{"compound": "Sc₃As₂", "space_group": "Pnma", "system": "substitutional tin impurity at the arsenic site (7-fold site), site fraction 1/16", "method": "rMS-RPBEl", "density of states within about 0.4 eV of the Fermi energy [states/eV per atom]": 0.741}
{"compound": "Cu2In", "space_group": "Fd-3m", "system": "Ga substituting for In, 1 in 8", "method": "vdW-DF-cx", "remark": "doubtful", "density of states within about 0.4 eV of the Fermi energy [states/eV per atom]": 0.283}
{"compound": "TiRhCu", "space_group": "I4mm", "system": "neutral oxygen at an interstitial site, 27-atom supercell", "method": "HISS", "density of states within about 0.4 eV of the Fermi energy [states/eV per atom]": 0.302}
{"compound": "V2GaC", "space_group": "P63/mmc", "system": "Ir substituting for Ga, 25% Ir", "method": "DFT (LDA)", "density of states within about 0.4 eV of the Fermi energy [states/eV per atom]": 0.533}
{"compound": "LaPd₆Cu₆", "space_group": "C2/m", "system": "neutral palladium vacancy (site 3 of 3), 26-atom supercell", "method": "optB88-vdW", "density of states within about 0.4 eV of the Fermi energy [states/eV per atom]": 0.338}
{"compound": "YbAgSe₂", "space_group": "P2₁2₁2₁", "method": "DFT (r2SCAN)", "remark": "doubtful: two programs disagree under PBEsol", "density of states within about 0.4 eV of the Fermi energy [states/eV per atom]": 2.799}
{"compound": "manganese aluminum", "space_group": "P4/mmm", "method": "DFT-PBEsol", "density of states within about 0.4 eV of the Fermi energy [states/eV per atom]": 0.595, "spin polarisation near the Fermi level [%]": -40.17, "max. atomic spin moment ms [μ_B]": 2.286, "observed": "MnAl (τ, P4/mmm): ordered moment 1.94 μB (for Mn)"}
{"compound": "Sr₂Ca₆Ir", "space_group": "Fm-3m", "system": "substitutional lanthanum impurity at the calcium site, site fraction 1/24", "method": "DFT (r2SCAN)", "density of states within about 0.4 eV of the Fermi energy [states/eV per atom]": 0.881}
{"compound": "TiRuNiAl", "space_group": "Pmmm", "method": "r2SCAN+rVV10", "density of states within about 0.4 eV of the Fermi energy [states/eV per atom]": 0.641}
{"compound": "GaSiTe₄", "space_group": "I-4", "system": "substitutional sulfur impurity at the tellurium site, site fraction 1/20", "method": "DFT (r2SCAN)", "density of states within about 0.4 eV of the Fermi energy [states/eV per atom]": 0.493}
{"compound": "Au₃Ag₅In₄", "space_group": "P3m1", "method": "HSEsol", "density of states within about 0.4 eV of the Fermi energy [states/eV per atom]": 0.253}
{"compound": "Y₃AsTe₂", "space_group": "P-3m1", "system": "substitutional scandium impurity at the yttrium site (next to 3 As and 3 Te), site fraction 1/12", "method": "TM", "density of states within about 0.4 eV of the Fermi energy [states/eV per atom]": 0.505}
{"compound": "Zr₂CdAu", "space_group": "P2₁/m", "method": "DFT-PBEsol", "density of states within about 0.4 eV of the Fermi energy [states/eV per atom]": 0.655}
{"compound": "TiPt2SSe5", "space_group": "P3m1", "system": "neutral Se vacancy (site 2 of 5), 36-atom cell", "method": "HSE06+D3(BJ)", "density of states within about 0.4 eV of the Fermi energy [states/eV per atom]": 0.156}
{"compound": "BaCaSr₂Cd₄", "space_group": "Pm", "method": "DFT (r2SCAN)", "density of states within about 0.4 eV of the Fermi energy [states/eV per atom]": 0.812, "enthalpy of mixing ΔH_mix from the R3m end members BaSrCd₂ and CaSrCd₂ [meV atom⁻¹]": 2.917}
{"compound": "MgPt7", "space_group": "Fm-3m", "method": "hybrid DFT (HSE06)", "density of states within about 0.4 eV of the Fermi energy [states/eV per atom]": 0.831}
{"compound": "Ag2In9Pb", "space_group": "Cm", "system": "close pair", "method": "hybrid DFT (HSE06)", "density of states within about 0.4 eV of the Fermi energy [states/eV per atom]": 0.387}
{"compound": "B2 VRu", "space_group": "Pm-3m", "system": "Pb substituting for Ru, 1 in 16", "method": "DFT (r2SCAN)", "density of states within about 0.4 eV of the Fermi energy [states/eV per atom]": 1.491}
{"compound": "Zr₃IrRh₂Zn₃", "space_group": "P31m", "method": "hybrid DFT (HSE06)", "density of states within about 0.4 eV of the Fermi energy [states/eV per atom]": 0.574}
{"compound": "BaLaRu₂Ge₂", "space_group": "P4mm", "system": "substitutional platinum impurity at the ruthenium site, site fraction 1/8", "method": "DFT (r2SCAN)", "density of states within about 0.4 eV of the Fermi energy [states/eV per atom]": 0.616}
{"compound": "iron distannide", "space_group": "Fmmm", "system": "substitutional calcium impurity at the tin site (site 1 of 2), site fraction 1/24", "method": "DFT-PBEsol", "density of states within about 0.4 eV of the Fermi energy [states/eV per atom]": 0.584, "spin polarisation near the Fermi level [%]": 0.15, "M_tot per cell [μ_B]": 0.485, "max. atomic spin moment ms [μ_B]": 1.796}
{"compound": "CrRuIr₆", "space_group": "P4/mmm", "system": "substitutional cobalt impurity at the iridium site (site 1 of 2), site fraction 1/24", "method": "DFT (r2SCAN)", "density of states within about 0.4 eV of the Fermi energy [states/eV per atom]": 0.875, "spin polarisation near the Fermi level [%]": 9.05, "M_tot per cell [μ_B]": 11.02, "max. atomic spin moment ms [μ_B]": 2.558}
{"compound": "ZrS", "space_group": "P4/nmm", "system": "Ir substituting for Zr, 1 in 16", "method": "DFT (r2SCAN)", "remark": "doubtful: the cells may differ in a second way, such as a distortion that only some of them made, so their differences needn't come from the stated change", "density of states within about 0.4 eV of the Fermi energy [states/eV per atom]": 0.485}
{"compound": "VW₃Se₈", "space_group": "Pmm2", "method": "rSCAN", "remark": "doubtful: a missing or small moment may come from starting with too little spin, or none", "density of states within about 0.4 eV of the Fermi energy [states/eV per atom]": 0.285}